Computed values

Formula & Space group & Case & Method & Remark & Defect formation enthalpy ΔH$_f$ [eV] \\
\hline
TaW2Mo4 & I4mm & neutral Ta-on-W antisite (8-fold site), 35-atom cell, from the pure elements & PET-OMAD-S (machine-learned potential) & - & -0.4 \\
TaPt$_3$Se$_6$Te$_2$ & P3m1 & neutral selenium vacancy defect (site 1 of 6), 36-atom cell, from the pure elements & PET-OMat-S (machine-learned potential) & doubtful: it includes the strain energy of another functional's geometry & 2.4 \\
Bi$_2$S$_3$ (bismuth trisulfide) & P$\bar{1}$ & neutral sulfur vacancy defect (5-fold site), 30-atom cell, S-rich & r2SCAN & - & 2.1 \\
Sc$_4$CdZnO$_8$ & F$\bar{4}$3m & neutral oxygen vacancy defect (next to 1 Cd and 3 Sc), 28-atom cell, from the pure elements & HSE06 & doubtful: it includes the strain energy of another functional's geometry & 5.0 \\
KCu$_2$BiCl$_6$ & P$\bar{1}$ & neutral copper vacancy defect, 30-atom cell, from the pure elements & PET-OMat-S (machine-learned potential) & - & 0.0 \\
NbMn$_8$Ru$_3$ & P3m1 & neutral ruthenium antisite on the manganese site (site 2 of 4), 36-atom cell, from the pure elements & r²SCAN+rVV10 & doubtful: the reference from which the result counts may be unsound & 0.3 \\
Hf$_2$Sn$_2$S$_5$Se$_3$ & P3m1 & neutral hafnium interstitial, 48-atom cell, from the pure elements & HSE06+D3(BJ) & doubtful: it includes the strain energy of another functional's geometry & -1.1 \\
Mg$_3$Rh$_2$PdIn$_3$ & P$\bar{6}$2m & neutral indium vacancy defect, 27-atom cell, from the pure elements & SCAN+rVV10 & doubtful: it includes the strain energy of another functional's geometry & 2.1 \\
TiAu & P4/mmm & neutral gold antisite on the titanium site, 32-atom cell, Au-rich & PBEsol & - & -0.2 \\
Au$_3$InSnBi & R3 & neutral indium antisite on the bismuth site, 24-atom cell, from the pure elements & r²SCAN+D3(BJ)-ATM & - & -0.3 \\
Ti$_5$CrC$_2$N$_4$ & P1 & neutral hydrogen in an interstitial position, 24-atom cell, from the pure elements & LDA & doubtful: it includes the strain energy of another functional's geometry & 1.0 \\
HfTe2 & P-3m1 & neutral Hf vacancy, under -2.4% of biaxial strain in the (0001) plane, 27-atom cell, Hf-rich & r²SCAN+rVV10 & doubtful: it includes the strain energy of another functional's geometry & 4.5 \\
RbK2Cu3As2 & R-3m & neutral K vacancy, 32-atom cell, from the pure elements & PBEsol & - & 1.7 \\
Ta2CN & Cmc21 & neutral C-on-N antisite, 32-atom cell, from the pure elements & PET-OMat-S (machine-learned potential) & - & 2.2 \\
HZn$_2$BO$_4$ & P2$_1$ & neutral oxygen vacancy defect (site 4 of 4), 32-atom cell, from the pure elements & SevenNet-l3i5 (machine-learned potential) & - & 5.1 \\
BeHg$_3$S$_4$ & Cm & neutral mercury vacancy defect (site 2 of 3), 32-atom cell, from the pure elements & PET-OMat-S+D3(BJ) (machine-learned potential) & - & 1.9 \\